First-principles data

r2SCAN meta-GGA gives Al2In4La3 in C2/m, #12 a B0 of 56 GPa.
r2SCAN meta-GGA gives Rh2Zr in Pnma, #62 a B0 of 203 GPa.
r2SCAN meta-GGA gives SnAlRh4Mg2 in P4/mmm, #123 a B0 of 170 GPa.
r2SCAN+rVV10 gives IrIn3F in Cmmm a B0 of 67 GPa.
r2SCAN meta-GGA predicts that NiZr4Si in I422, #97 has a B0 of 122 GPa.
r2SCAN meta-GGA predicts that Ga3PdRh4 in P4/mmm, #123 has a B0 of 210 GPa.
r2SCAN+rVV10 predicts that InCu2Te2S in Cc, #9 has a B0 of 62 GPa.
r2SCAN meta-GGA gives AlZn3Cu2 in Fddd, #70 a B0 of 118 GPa.
r2SCAN meta-GGA predicts that Gd2H4S in R-3m, #166 has a B0 of 88 GPa.
r2SCAN meta-GGA predicts that In2Co3Ta in P4/mmm, #123 has a B0 of 152 GPa.
r2SCAN meta-GGA predicts that FeNi3 in R-3m has a B0 of 206 GPa.
r2SCAN meta-GGA predicts that Ba(IO3)2 in C2/c has a B0 of 26 GPa.